DFT results

The ligand transfer F* + GaCl3 → Cl* + GaFCl2, which hands Cl to a top Al atom (originally bonded to 5 F) on α-AlF3(01-12) at its fivefold-coordinated site (1.92 nm² surface cell) was studied in rev-vdW-DF2//r2SCAN+rVV10 (remark: not checked against measurements), where its energy of the deepest well located, relative to the separated reactants equals -1.58 eV.